DFT (r2SCAN) gives B trapped at a vacancy of Nb in Nb4N3 [I4/mmm, #139] (most stable of the nonequivalent Nb vacancy sites, B neighboring 5 Nb) a minimum B-Nb distance of 2.21 angstrom and an off-center displacement of B from the vacancy at the nearest ideal Nb site of 1.92 angstrom.